* Me-amd/Ru(10-11) adlayer system, 0.93 nm² cell, Me-amd: N,N'-dimethylacetamidinate: r²SCAN+rVV10//rev-vdW-DF2 (remark: not checked against measurements) mean formation energy per adsorbate (1.1 per nm², against CH4(g), NH3(g) and H2(g)) 2.32 eV, mean formation energy per adsorbate (2.2 per nm², against CH4(g), NH3(g) and H2(g)) 2.49 eV, mean formation energy per adsorbate (3.2 per nm², against CH4(g), NH3(g) and H2(g)) 2.94 eV
* wurtzite Zn0.67Mg0.33O with Be on 8.33% of the cation sites, stress-free, one quasi-random Zn28Mg16Be4O48 cell, uniform polarization reversal through the layered hexagonal structure: r²SCAN+rVV10 (remark: this method missed its lab check; real films switch at far lower fields) intrinsic coercive field from the path's steepest slope (forward) 13.8 MV/cm, intrinsic coercive field from the path's steepest slope (backward) 14.3 MV/cm
* Ir(111) with one fcc-bound O atom per four top-layer Ir atoms (2×2 periodicity), C atom (bonded to H, 2 C and Mg, and to Ir of the surface) of intact adsorbed MgCp2, at a coverage of 0.98/nm²: r²SCAN on r²SCAN+rVV10 geometries (remark: partly dissociated, with a bond stretched by over 18%) Bader charge of C (ground state) -0.25 e, Bader charge of C (with the core hole, counting its charge) -1.20 e, adsorbate's gain of Bader electrons with the core hole (which overstates the charge transfer) 0.67
* InGaZnO4 with an amorphous structure, Zn atom (bonded to 4 O at 1.93 to 2.15 Å), defect-free, melt-quenched sample 2: DFT-r2SCAN (remark: such values missed their lab check; a learned potential made the glass; the sign means little, as η is near 1) quadrupole coupling C_Q of ⁶⁷Zn -23.8 MHz, field-gradient asymmetry η 0.97
* gaseous WCp(CO)2, name: dicarbonyl(cyclopentadienyl)tungsten: ωB97X-D3(BJ) (remark: a ground state's spin is unsure) Hirshfeld charge on the W atom 0.19 e, Hirshfeld charge on the cyclopentadienyl ligand 0.04 e, Hirshfeld charge on each carbonyl ligand -0.12 e, Hirshfeld spin population on the W atom 2.12, Hirshfeld spin population on the cyclopentadienyl ligand 0.23, Hirshfeld spin population on each carbonyl ligand 0.33
* gas-phase reaction MoOF3 → MoF3 + O: a collision-limit estimate on ωB97M-V//PBE0-D3(BJ) (remark: not checked against measurements) log10 of an upper bound on the high-pressure rate constant in s⁻¹ (200 °C) -45.9, log10 of an upper bound on the high-pressure rate constant in s⁻¹ (300 °C) -34.9, log10 of an upper bound on the high-pressure rate constant in s⁻¹ (400 °C) -27.3
* pair of neutral He and Pb atoms in vacuum, lowest state found, referenced to the free atoms: scalar-relativistic PBE0 (remark: not checked against measurements; lacks spin-orbit coupling, which matters here) interaction energy (0.6 Å apart) 169.2 eV, interaction energy (0.7 Å apart) 104.3 eV, interaction energy (0.8 Å apart) 66.40 eV, interaction energy (0.9 Å apart) 42.91 eV, interaction energy (1 Å apart) 27.94 eV, interaction energy (1.1 Å apart) 18.32 eV
* capture of a free electron by vapor-phase RhH(CO) with dissociation to RhH⁻ + CO: CCSD(T)//ωB97X-D3(BJ) (remark: not checked against measurements; some of this molecule's thresholds have a large triples correction; spin-contaminated) thermochemical threshold energy at 0 K 1.19 eV
* amorphous HfO2 bearing 6.7 OH groups per square nanometer, Cl atom (bonded to Al; accepting an H bond from O; one of 2 alike) of intact adsorbed AlCl3, at a coverage of 0.84/nm²: HSE06 ΔSCF on r²SCAN+rVV10 geometries (remark: its lab check passed, but had no case like this; one small patch, and a learned potential made the glass; a bond of the surface opens) core-level Cl 2p3/2 binding energy (from the vacuum level of the adsorbate-free surface, calibrated to one measured line) 204.14 eV
* aqueous cleavage of the Si-O bond of Si(CH3)3-OSi(OH)3 (a cluster model of a silylated oxide or low-k film) by acid hydrolysis with H3O⁺, adduct-free direct pathway, 1 M etchant, 3 added explicit waters: B3LYP-D4/C-PCM (remark: this method missed its lab check; probably too high, as the hydronium must stay beside the bond) Gibbs energy rise at 25 °C (between the two points that set ωB97M-V's barrier) 100.8 kJ/mol
* the reaction AlH(hfac)* → Al(hfac)* + H* on Rh(111), hfac: hexafluoroacetylacetonate: r²SCAN+rVV10//rev-vdW-DF2 (remark: the same calculation in rev-vdW-DF2 missed its lab check; the slab's lower magnetic state isn't used) activation barrier from the adsorbed reactant 0.12 eV
* Co_W in free-standing monolayer 2H-WS2: DFT-HSE06 (remark: a hybrid suits the metal reservoir poorly; not checked against measurements) formation energy when neutral (from hcp Co and bcc W) 4.09 eV
* amorphous gallium-zinc oxide (1:5 Ga:Zn), O atom (bonded to 1 Ga and 3 Zn; 3.22 Å from the defect) at an O vacancy holding two H (charge +2; as one H on metal and a hydroxyl; the missing O was bonded to 4 Zn; nearest metals Zn at 2.1 Å, Zn at 2.2 Å, Zn at 2.3 Å, Zn at 2.8 Å and Zn at 3.7 Å): HSE06 on r²SCAN geometries (remark: such values missed their lab check; a learned potential made the glass) quadrupole coupling C_Q of ¹⁷O -2.92 MHz
* gas-phase dissociative ionization e⁻ + AlH(iPr) → AlH + iPr⁺ + 2 e⁻: r²SCAN-D4//ωB97X-D3(BJ) (remark: not checked against measurements) thermochemical threshold energy at 0 K 9.03 eV
* gas-phase dissociative ionization e⁻ + TaCl(OEt) → Ta(OEt) + Cl⁺ + 2 e⁻: r²SCAN-D4//ωB97X-D3(BJ) (remark: not checked against measurements; a ground state's spin is unsure) thermochemical threshold energy at 0 K 18.74 eV
* cristobalite-like GeSe2 in I-42d, Gd on Ge's site: r²SCAN+rVV10 with HSE06 band edges + a polaron self-interaction correction (remark: not converged with the cell's size; a charge may not be stable; this method missed its lab check on levels) zero phonon line (electron capture at charge 0) 1.78 eV, relaxation energy (electron capture at charge 0) 0.51 eV, mean phonon energy (electron capture at charge 0) 21 meV, classical barrier to nonradiative capture (electron capture at charge 0) 0.79 eV, emission width at 300 K (electron capture at charge 0) 0.39 eV
* a-InGaZnO (In:Ga:Zn = 5:1:6), O atom (bonded to 3 Zn; 3.59 Å from the defect) at interstitial H (charge -1; as H on metal; nearest metals Zn at 1.7 Å, Zn at 1.8 Å, Zn at 2.7 Å, Zn at 3.1 Å and Zn at 3.2 Å): DFT-r2SCAN (remark: not checked against measurements; a learned potential made the glass; usually not the lowest form at this charge; without the cell's charged background, about 0.2 eV higher per unit of positive charge; with the core hole its sign may differ) initial-state O 1s binding-energy shift (relative to its element's mean in the defect-free film) -0.85 eV, initial-state O 1s binding-energy shift (relative to the same atom without the defect) -0.09 eV
* dissociative (e,2e) reaction of gas-phase RhCl4 leading to neutral RhCl3 and the Cl⁺ ion: B2GP-PLYP-D3(BJ)//ωB97X-D3(BJ) (remark: not checked against measurements; a ground state's spin is unsure) thermochemical threshold energy at 0 K 14.93 eV
* siloxane-bridged α-quartz SiO2(0001) with 1.4 HCl/nm² adsorbed on the bare surface, removal of one surface atom as H2O(g), in-plane supercell area: 1.44 nm2: HSE06//r²SCAN+rVV10 (remark: not checked against measurements; a rebuilt layer, which a real surface needn't reach; an upper bound) removal energy (at the easiest site found, with any ligands taken from the surface) 4.94 eV
* ZnF2(110), reaction Zn(OCH3)* + F* + Si(CH3)3(OCH3)(g) → Zn(OCH3)2* + SiF(CH3)3(g) at a top Zn atom (originally bonded to 5 F), 1.65 nm² cell: r²SCAN+rVV10 (remark: not checked against measurements) reaction energy of the ligand's uptake -0.39 eV
* gas-phase ligand-exchange reaction MoO2Cl2 + Al(C2H5)3 → MoO2(C2H5)Cl + Al(C2H5)2Cl: PW6B95-D3(BJ)//ωB97X-D3(BJ) (remark: not checked against measurements) reaction enthalpy at 298 K -66.7 kJ/mol
* Ti at the coincidence boundary between Cu (001) and TiN (001), 0.83 nm² of interface per solute atom, surface cell ratio 13:9, relative rotation 33.7°, residual TiN strain 1.5% / 1.5%: DFT-r2SCAN (remark: not checked against measurements; an idealized interface, with no sites tried inside the TiN) segregation energy from a substitutional site in bulk Cu (negative if bound) (most stable site) -1.18 eV
* an N dangling bond (backed by three Ga) near the interface of SiO2 on the polar faces of GaN, 1.0 Å into the GaN from interface 2, the N face, (000-1), of GaN against SiO2, total charge 0, reaction: N• + H2 → N-H + H: LC-ωPBE (remark: one path at one site in one model; the reactants have a lower arrangement; not checked against measurements) energy of the initial state relative to the neutral dangling bond alone and H2 in the gas 0.81 eV
* reaction ScCp2Cl* + Al(N(CH3)2)2* → ScCp2* + Al(N(CH3)2)2Cl* on Al/Sc-terminated Al3Sc(111): rev-vdW-DF2 (remark: this method missed its lab check) activation barrier from the separately adsorbed reactants 0.50 eV
* nickel cluster containing 2 atoms, supported on copper(100), lowest-energy isomer identified, without surface reaction: r²SCAN+rVV10 (remark: this method missed its lab check) binding energy per atom against isolated adatoms (positive if bound) 0.31 eV, energy to detach one atom as an isolated adatom 0.62 eV, energy per atom relative to the bulk metal 1.11 eV, binding energy per atom against free atoms (positive if bound) 3.73 eV
* one V atom on suspended single-layer 1H-WS2 with two vertically aligned S vacancies, one per face: rev-vdW-DF2 on r²SCAN+rVV10 geometries (remark: the same calculation in r2SCAN+rVV10 missed its lab check) binding energy (at its deepest site, against the free atom, positive if bound) 3.79 eV, energy relative to the free atom (at the transition state for passing through) -0.84 eV, energy relative to an adatom on the pristine sheet (at its deepest site) -1.59 eV, energy relative to an adatom on the pristine sheet (at the transition state for passing through) 1.37 eV
* pair of neutral Na and Te atoms in vacuum, lowest-energy spin-unrestricted solution found: scalar-relativistic r²SCAN (remark: the basis may hold a barely bound electron too tightly) expectation value of S² (0.2 Å apart) 0.75, expectation value of S² (0.4 Å apart) 0.75
* gaseous Co(MeCp)(CO)⁺, quartet, cation of: carbonyl(methylcyclopentadienyl)cobalt: ωB97X-D3(BJ) (remark: a ground state's spin is unsure) Hirshfeld charge on the Co atom 0.42 e, Hirshfeld charge on the methylcyclopentadienyl ligand 0.33 e, Hirshfeld charge on the carbonyl ligand 0.25 e, Hirshfeld spin population on the Co atom 2.46, Hirshfeld spin population on the methylcyclopentadienyl ligand 0.48, Hirshfeld spin population on the carbonyl ligand 0.06
* reaction 2 Ru(acac)2(CO)2(g) + 9 SiH2Cl2(g) → Ru2Si3(s) + 6 SiCl2(g) + 6 C2H2(g) + 12 CO(g) + 14 H2(g) + 6 HCl(g), acac: acetylacetonate: optB88-vdW//rev-vdW-DF2 (remark: this method missed its lab check, putting depositions too far uphill) electronic reaction energy 40.78 eV, reaction free energy with each gas at 1 bar (200 °C) 14.58 eV, reaction free energy with each gas at 1 bar (300 °C) 9.90 eV, reaction free energy with each gas at 1 bar (400 °C) 5.21 eV
* the fcc Cu(111) / 11 atomic planes of Ta-terminated WC-type TaN(0001) / fcc Cu(111) junction, listed from the bottom up, matched at 4:3:4 surface cells, strained by up to 0.4%, each crystal's close-packed rows turned from the last one's by 30° then 30°, the two leads aligned: DFT-PBEsol (remark: the same calculation in r2SCAN missed its lab check; an idealized interface) work of adhesion (between the TaN and the upper Cu) 4.03 J/m²
* amorphous In-Ga-Zn oxide (In:Ga:Zn = 2:1:2), O atom (bonded to 1 In and 2 Ga; 2.70 Å from the defect) at interstitial H (charge -1; as H on metal; nearest metals Ga at 1.6 Å, Ga at 2.1 Å, Zn at 2.9 Å, Ga at 3.2 Å and Ga at 3.2 Å): DFT-r2SCAN (remark: not checked against measurements; a learned potential made the glass; usually not the lowest form at this charge; without the cell's charged background, about 0.2 eV higher per unit of positive charge; with the core hole its sign may differ) initial-state O 1s binding-energy shift (relative to its element's mean in the defect-free film) -0.02 eV, initial-state O 1s binding-energy shift (relative to the same atom without the defect) -0.18 eV
* reaction Ti(CH3CH(CH2)CH3)CpCl2* + H* → TiCpCl2* + CH3CH(CH3)CH3* on Al-terminated γ-TiAl(110): harmonic transition-state theory on RPBE//rev-vdW-DF2 (remark: may include the slab's own magnetism; the barrier may be far too high, as the path may not begin at the reactant's lowest pose) log10 of the backward rate constant in s⁻¹ (300 °C, per site at unit coverages) -11.4